Computed values

crystal & space group & case & method & remark & ΔE$_{sub}$ [eV] \\
\hline
B2 NiAl & Pm-3m, No. 221 & Hf substitutional on Ni, 1 in 16 & r²SCAN-L & doubtful: it includes the strain energy of another functional's geometry & 2.94 \\
ordered SnPtS$_{2.5}$Se$_{1.5}$ & Pm, No. 6 & P substitutional on S (site 2 of 5), 1 in 10 & rVV10 & - & 1.45 \\
Sr$_2$HgPBi & P-1, No. 2 & Sn substitutional on Bi, 1 in 6 & SevenNet-0 (machine-learned potential) & - & 0.35 \\
Ta$_2$VRh & P4$_2$/mmc, No. 131 & W substitutional on Ta, 1 in 16 & GGA-PBEsol & - & 0.38 \\
CdZn$_2$S$_3$ & P6$_3$mc, No. 186 & Au substitutional on Zn (site 2 of 2), 1 in 16 & r²SCAN & - & 2.97 \\
BaPd$_2$Cu$_3$ & P6/mmm, No. 191 & Au substitutional on Pd, 1 in 12 & r²SCAN+SOC & doubtful: it includes the strain energy of another functional's geometry & -0.11 \\
Ba$_2$Au$_4$ZnGa$_3$ & C222, No. 21 & Pb substitutional on Ga (4-fold site), 1 in 9 & PET-MAD-S 1.6 (machine-learned potential) & - & 0.33 \\
MgCd3Zn2O6 & R3 & Al substituting for Mg, 1 in 4 & HSE & - & -1.01 \\
Pd2Sn4Sb & R-3m & Ag substituting for Pd, 1 in 8 & r²SCAN+rVV10 & - & 1.33 \\
In$_2$GaP$_2$Sb & Imm2, No. 44 & Ge substitutional on Ga, 1 in 5 & PET-MAD-S 1.6 (machine-learned potential) & - & 0.90 \\
Ti$_3$AgCu$_4$ & Pmm2, No. 25 & In substitutional on Ag, 1 in 4 & r²SCAN+rVV10 & - & -0.30 \\
Pd$_{25}$Ge$_9$ & P-3, No. 147 & Sn substitutional on Ge (8-fold site), 1 in 9 & DFT-LDA & doubtful: it includes the strain energy of another functional's geometry & 0.28 \\
CsMnCl3 & Pm-3m & Bi substituting for Mn, 1 in 8 & SevenNet-l3i5 (machine-learned potential) & - & 1.02 \\
Ca$_6$SeTe$_5$ & C2/m, No. 12 & Bi substitutional on Te (site 1 of 3), 1 in 20 & r²SCAN & - & 2.89 \\
La2GaAl7 & P4mm & Ce substituting for La (next to 12 Al and 4 Ga), 1 in 8 & PET-OMat-S (machine-learned potential) & - & 0.39 \\
Nb$_{12}$MoAl$_3$ & Pmmm, No. 47 & Ga substitutional on Al (site 1 of 2), 1 in 6 & optB88-vdW & doubtful: it includes the strain energy of another functional's geometry & -0.01 \\
ordered Ba$_{2.5}$Ca$_{0.5}$Mg$_2$ & P4/mmm, No. 123 & Al substitutional on Mg (site 2 of 2), 1 in 16 & r²SCAN & - & -0.16 \\
A15 Ta3Au & Pm-3n & Pt substituting for Ta, 1 in 24 & r²SCAN & - & -0.91 \\
ordered GeSb$_2$Se$_{1.5}$Te$_{2.5}$ & Cm, No. 8 & I substitutional on Se (next to 3 Sb), 1 in 9 & optPBE-vdW & doubtful: it includes the strain energy of another functional's geometry & 0.14 \\
copper tetraborate & Cmcm, orthorhombic & B-site Ge (GeB) (site 2 of 2), sublattice concentration 1/16 & r²SCAN+D3(BJ)-ATM & doubtful: it includes the strain energy of another functional's geometry & 4.00 \\
MgPb$_4$S$_2$Se$_3$ & Cm, No. 8 & Sb substitutional on Pb (site 4 of 4), 1 in 12 & r²SCAN & - & 1.82 \\
HfGa2-type TiAl$_2$ & - & Ni substitutional on Al (next to 8 Al and 4 Ti), 1 in 16 & GGA-PBEsol & - & -0.10 \\
TiIrAl$_5$ & P4/mmm, No. 123 & Ag substitutional on Ir, 1 in 4 & PET-MAD-S 1.6 (machine-learned potential) & - & 3.20 \\
PdPt2Sb2 & R-3m & In substituting for Sb, 1 in 14 & r²SCAN+SOC & doubtful: it includes the strain energy of another functional's geometry & 0.08 \\